Computed values

Calculations on cubic CoFe7 intermetallic (space group Fm-3m) with PBEsol+DMFT yield a largest paramagnetic-state d-shell local moment at long times of 0.709 μ_B, a largest instantaneous d-shell magnetic moment of 1.951 μ_B and a mass enhancement m*/m of 1.953.
With PBEsol+DMFT, we obtain for orthorhombic Sc6IrCo5 intermetallic (space group Cmmm) a largest paramagnetic-state d-shell local moment at long times of 0.225 μ_B, a largest instantaneous d-shell magnetic moment of 1.418 μ_B and a mass enhancement m*/m of 1.432.
Calculations on tetragonal MnFe2PtPd2 intermetallic (space group P4mm) with PBEsol+DMFT yield a largest paramagnetic-state d-shell local moment at long times of 3.796 μ_B and a largest instantaneous d-shell magnetic moment of 3.916 μ_B.
Calculations on V2MoSe6 (space group P-1) (C2/m order) with PBEsol+DMFT yield a largest paramagnetic-state d-shell local moment at long times of 0.196 μ_B, a largest instantaneous d-shell magnetic moment of 1.826 μ_B and a mass enhancement m*/m of 1.200.
Calculations on orthorhombic InNbH5 (indium niobium hydride) (space group Imma) with PBEsol+DMFT yield a largest paramagnetic-state d-shell local moment at long times of 0.542 μ_B, a largest instantaneous d-shell magnetic moment of 1.793 μ_B and a mass enhancement m*/m of 1.631.
Calculations on HfTiCoIn (space group P4mm) (-1% uniaxial strain along [110]) with PBEsol+DMFT yield a largest paramagnetic-state d-shell local moment at long times of 0.471 μ_B, a largest instantaneous d-shell magnetic moment of 1.653 μ_B and a mass enhancement m*/m of 1.413.
Calculations on tetragonal MnFe2In3 intermetallic (space group P4/mmm) with PBEsol+DMFT (remark: not the ground state) yield a largest paramagnetic-state d-shell local moment at long times of 3.184 μ_B and a largest instantaneous d-shell magnetic moment of 3.401 μ_B.
Calculations on Zr4Ir2Co (space group R-3m) (at 4 GPa) with PBEsol+DMFT yield a largest paramagnetic-state d-shell local moment at long times of 0.704 μ_B, a largest instantaneous d-shell magnetic moment of 1.565 μ_B and a mass enhancement m*/m of 1.546.
Calculations on tetragonal Ti2FeIr2CuGa2 (space group P-4m2) ((001) plane strained biaxially by -1.5%, remaining dimensions unchanged) with PBEsol+DMFT yield a largest paramagnetic-state d-shell local moment at long times of 0.842 μ_B, a largest instantaneous d-shell magnetic moment of 1.851 μ_B and a mass enhancement m*/m of 1.729.
With PBEsol+DMFT, we obtain for cubic NiZnC6N6 (space group Fm-3m) a largest paramagnetic-state d-shell local moment at long times of 0.000 μ_B and a largest instantaneous d-shell magnetic moment of 1.073 μ_B.
With PBEsol+DMFT, we obtain for elpasolite Cs2KVF6 a largest paramagnetic-state d-shell local moment at long times of 1.960 μ_B and a largest instantaneous d-shell magnetic moment of 2.076 μ_B.
Calculations on TiWCSi (space group R3m) (on the lattice of ZrWCSi) with PBEsol+DMFT yield a largest paramagnetic-state d-shell local moment at long times of 0.106 μ_B, a largest instantaneous d-shell magnetic moment of 1.565 μ_B and a mass enhancement m*/m of 1.065.
With PBEsol+DMFT, we obtain for CuIrBr6 (space group C2/m) (on the lattice of CuIrCl6) a largest paramagnetic-state d-shell local moment at long times of 0.003 μ_B, a largest instantaneous d-shell magnetic moment of 0.172 μ_B and a mass enhancement m*/m of 1.000.
Calculations on BaTiP2 (space group P4/nmm) with PBEsol+DMFT yield a largest paramagnetic-state d-shell local moment at long times of 0.000 μ_B, a largest instantaneous d-shell magnetic moment of 1.550 μ_B and a mass enhancement m*/m of 1.028.
With PBEsol+DMFT, we obtain for Zn2GeVAs4 (space group I-42m) (remark: not the ground state) a largest paramagnetic-state d-shell local moment at long times of 1.216 μ_B, a largest instantaneous d-shell magnetic moment of 2.110 μ_B and a mass enhancement m*/m of 2.603.
Calculations on Fe2Pt5Ni3 (space group C2/m) with PBEsol+DMFT yield a largest paramagnetic-state d-shell local moment at long times of 2.651 μ_B and a largest instantaneous d-shell magnetic moment of 2.854 μ_B.
Calculations on cubic MnNi2Li intermetallic (space group Fm-3m) (in the MnPd2Li lattice) with PBEsol+DMFT yield a largest paramagnetic-state d-shell local moment at long times of 3.766 μ_B and a largest instantaneous d-shell magnetic moment of 3.869 μ_B.
With PBEsol+DMFT, we obtain for delta-Al3Ni2 (space group P-3m1) ([1-100], [0001] shear strain component = +1.5%) a largest paramagnetic-state d-shell local moment at long times of 0.032 μ_B, a largest instantaneous d-shell magnetic moment of 0.938 μ_B and a mass enhancement m*/m of 1.100.
With PBEsol+DMFT, we obtain for cubic NbIrCu4 intermetallic (space group F-43m) a largest paramagnetic-state d-shell local moment at long times of 0.049 μ_B, a largest instantaneous d-shell magnetic moment of 1.757 μ_B and a mass enhancement m*/m of 1.030.
With PBEsol+DMFT, we obtain for rhombohedral Mn5Al2 intermetallic (space group R-3m) a largest paramagnetic-state d-shell local moment at long times of 2.022 μ_B and a largest instantaneous d-shell magnetic moment of 2.652 μ_B.
With PBEsol+DMFT, we obtain for RhCoInAl (space group F-43m) a largest paramagnetic-state d-shell local moment at long times of 0.340 μ_B, a largest instantaneous d-shell magnetic moment of 1.396 μ_B and a mass enhancement m*/m of 1.527.
With PBEsol+DMFT, we obtain for tetragonal Sc3Ni2Hg intermetallic (space group P4/mmm) a largest paramagnetic-state d-shell local moment at long times of 0.072 μ_B, a largest instantaneous d-shell magnetic moment of 1.016 μ_B and a mass enhancement m*/m of 1.132.
Calculations on cubic MnZnGa4O8 (manganese zinc gallium oxide) (space group F-43m) (biaxial ε∥ = -2%, (111) plane) with PBEsol+DMFT yield a largest paramagnetic-state d-shell local moment at long times of 4.821 μ_B and a largest instantaneous d-shell magnetic moment of 4.840 μ_B.
With PBEsol+DMFT, we obtain for tetragonal Gd2MoO2 (gadolinium molybdenum oxide) (space group I4/mmm) (in the Gd2BiO2 lattice) a largest paramagnetic-state d-shell local moment at long times of 4.134 μ_B and a largest instantaneous d-shell magnetic moment of 4.240 μ_B.